Computed values

Calculations on tetragonal In2GaP3 [I-4m2, No. 119] with DFT-r2SCAN yield a ΔE_f of -0.40 eV atom⁻¹.
Calculations on orthorhombic Ni3(AsO4)2 with r2SCAN+U+rVV10 (remark: the magnetic order is undecided) yield a total magnetic moment per atom of 0.15 Bohr magnetons per atom.